Calculated properties

| crystal | symmetry | system | method | remark | result |
|---|---|---|---|---|---|
| (001)-oriented HfTaSi surface | I4/mmm, No. 139 | 21.7 Å slab | HSEsol | - | density of states within about 0.2 eV of the Fermi level 0.398 states/eV per atom |
| (10-10)-oriented Y3CuGa2Al3 surface | P-62m, No. 189 | 17.9 Å slab | vdW-DF2 | - | density of states within about 0.2 eV of the Fermi level 0.433 states/eV per atom |
| (10-10)-oriented MgNi surface | P63/mmc, No. 194 | 4.3 Å slab | hybrid DFT (HSE06) | - | density of states within about 0.2 eV of the Fermi level 0.304 states/eV per atom |
| (001)-oriented LaPtGe2 surface | Cmcm, No. 63 | 4.4 Å slab | SG4 | - | density of states within about 0.2 eV of the Fermi level 0.988 states/eV per atom |
| (100)-oriented Y2Zn2Al surface | P4/mbm, No. 127 | 10.4 Å slab | r2SCAN+rVV10 | - | density of states within about 0.2 eV of the Fermi level 0.895 states/eV per atom |
| Sc4ZrNi5 | P4/mmm | (101) surface, 6.1 Å film | HSE12s | - | density of states within about 0.2 eV of the Fermi level 0.502 states/eV per atom |
| TaSn2 | I4/mcm | (101) surface, 10.8 Å film | r2SCAN+SOC | - | density of states within about 0.2 eV of the Fermi level 0.507 states/eV per atom |
| K2TcCl6 | - | (111) film, about 11 Å thick, with Cs for the outermost K | vdW-DF3-opt1 | - | density of states within about 0.2 eV of the Fermi level 1.279 states/eV per atom |
| BaPt4Al4 | - | (101)-oriented film, thickness: approx. 8 Å, indexing: ordered cell, substitution: Ga for outermost Al | hybrid DFT (HSE06) | - | density of states within about 0.2 eV of the Fermi level 0.335 states/eV per atom |
| (001)-oriented Ra2AuO3 surface | Immm, No. 71 | 20.1 Å slab | MGGAC | - | density of states within about 0.2 eV of the Fermi level 0.073 states/eV per atom |
| WNi2 | P6/mmm | (10-10) surface, 7.0 Å film | HISS | - | density of states within about 0.2 eV of the Fermi level 0.653 states/eV per atom |
| (11-20)-oriented NiBiTe surface | P3m1, No. 156 | 12.0 Å slab | r2SCAN+rVV10 | - | density of states within about 0.2 eV of the Fermi level 0.382 states/eV per atom |
| TaCo4Al5 | P4/mmm | (101) surface, 5.6 Å film | vdW-DF | - | density of states within about 0.2 eV of the Fermi level 0.806 states/eV per atom |
| (100)-oriented lanthanum monogermanide surface | Cmcm, No. 63 | 11.3 Å slab | HISS | - | density of states within about 0.2 eV of the Fermi level 0.579 states/eV per atom |
| TiW2NbO8 | - | (010) film, about 10 Å thick (on the ordered crystal's own axes) | hybrid DFT (HSE06) | - | density of states within about 0.2 eV of the Fermi level 0.294 states/eV per atom |
| Sr2PtZn | P21/m, No. 11 | - | DFT (PBEsol) | - | density of states within about 0.2 eV of the Fermi level 0.535 states/eV per atom |
| ordered LaNiAs0.5P0.5 | P-6m2, No. 187 | - | vdW-DF-C09 | - | density of states within about 0.2 eV of the Fermi level 0.495 states/eV per atom |
| (110)-oriented Ir3CuAl4 surface | P4/mmm, No. 123 | 10.5 Å slab | hybrid DFT (HSE06) | doubtful | density of states within about 0.2 eV of the Fermi level 0.278 states/eV per atom |
| SrPd4Si4 | I4/m, No. 87 | - | DFT (PBEsol) | - | density of states within about 0.2 eV of the Fermi level 0.226 states/eV per atom; shear modulus (Hill average) 41.85 GPa; Young's modulus (Hill average) 112.5 GPa; elastic constant C11 161.9 GPa; elastic constant C12 116.9 GPa; elastic constant C13 62.68 GPa |
| (100)-oriented ordered Hf0.5Zr0.5Zn2 surface | Immm, No. 71 | 6.4 Å slab | HISS | - | density of states within about 0.2 eV of the Fermi level 0.705 states/eV per atom |
| Fe2PtPd | P4/mmm, No. 123 | - | hybrid DFT (HSE06) | - | density of states within about 0.2 eV of the Fermi level 0.392 states/eV per atom; spin polarisation near the Fermi level -48.87 %; largest spin moment on one atom 3.442 μB |
| (110)-oriented LaYAgZn surface | F-43m, No. 216 | 15.5 Å slab | DFT (r2SCAN) | - | density of states within about 0.2 eV of the Fermi level 0.842 states/eV per atom |
| (11-20)-oriented MnFe2Co surface | P-6m2, No. 187 | 4.9 Å slab | vdW-DF-C09 | - | density of states within about 0.2 eV of the Fermi level 1.295 states/eV per atom; spin polarisation near the Fermi level -26.95 %; largest spin moment on one atom 3.914 μB |
| La3RhIn3Sn2 | P-62m | (10-10) surface, 19.9 Å film | hybrid DFT (HSE06) | - | density of states within about 0.2 eV of the Fermi level 0.366 states/eV per atom |
| YGe3 | Cmcm, No. 63 | - | DFT (r2SCAN) | - | density of states within about 0.2 eV of the Fermi level 0.292 states/eV per atom |
| (001)-oriented Cu2In surface | Cmcm, No. 63 | 4.3 Å slab | BEEF-vdW | doubtful | density of states within about 0.2 eV of the Fermi level 0.466 states/eV per atom |
| (11-20)-oriented NbAuAl surface | P-6m2, No. 187 | 10.9 Å slab | DFT (r2SCAN) | - | density of states within about 0.2 eV of the Fermi level 0.572 states/eV per atom |
| Pt2Ni | I4/mmm | (001) surface, 22.0 Å film | HSEsol | - | density of states within about 0.2 eV of the Fermi level 0.384 states/eV per atom; spin polarisation near the Fermi level -25.53 %; largest spin moment on one atom 1.339 μB |
| (010)-oriented La2In surface | Pnma, No. 62 | 11.1 Å slab | r2SCAN+SOC | - | density of states within about 0.2 eV of the Fermi level 1.399 states/eV per atom |
| (010)-oriented Pd2Au3Sn2 surface | C2/m, No. 12 | 8.7 Å slab | DFT (r2SCAN) | doubtful | density of states within about 0.2 eV of the Fermi level 0.357 states/eV per atom |
| (001)-oriented CoPd2 surface | Immm, No. 71 | 8.1 Å slab | BEEF-vdW | - | density of states within about 0.2 eV of the Fermi level 1.216 states/eV per atom; spin polarisation near the Fermi level -78.06 %; largest spin moment on one atom 2.113 μB |
| AgBrCl | P21/m, No. 11 | isolated sheet, layer number N = 1 | DFT (LDA) | - | density of states within about 0.2 eV of the Fermi level 1.012 states/eV per atom |